Computed values

| Compound | Space group | Case | Functional | Remark | Net spin moment of the cell [μB] | Largest spin moment on one atom [μB] |
|---|---|---|---|---|---|---|
| orthorhombic BaTiO3 | - | neutral O vacancy defect (site 1 of 2), -2.4% biaxial strain in the (001) plane, 30-atom supercell | GGA-PBEsol | doubtful: the moment doesn't fit the electron count, so bands are partly filled on this k-mesh | 1.164 | 0.091 |
| GeTiO4 | No. 65 | neutral Ti vacancy defect, supercell of 24 atoms | GGA-PBEsol | doubtful: the moment doesn't fit the electron count, so bands are partly filled on this k-mesh | 3.458 | 0.577 |
| scandium indium aluminum nitride (ScInAlN3) | No. 156 | neutral Al vacancy defect, supercell of 24 atoms | r²SCAN | doubtful: the moment doesn't fit the electron count, so bands are partly filled on this k-mesh | 2.417 | 0.413 |
| tantalum oxide (Ta2O5) | No. 12 | P replacing O (site 1 of 3), 5% P substitution | revPBE | doubtful: it relaxed to a cell whose proportions differ from the given one's by over 8% | 1 | 0.737 |
| ScInGaAlS6 | No. 146 | Sn replacing Ga, substituted fraction x = 1/4 | GGA-PBE | doubtful | 0.261 | 0.050 |
| Mo2SSe3 | P3m1 | neutral Mo vacancy (next to 3 S and 3 Se), 24-atom cell | r²SCAN+D3(BJ) | doubtful | 0.400 | 0.227 |
| pyrophanite (MnTiO3) | No. 148 | neutral Mn vacancy defect, supercell of 40 atoms | GGA-PBEsol | - | 3.04 | 4.249 |
| paraelectric SbSI | - | neutral Sb antisite on the S site, supercell of 24 atoms | r²SCAN+D3(BJ) | - | 0.998 | 0.164 |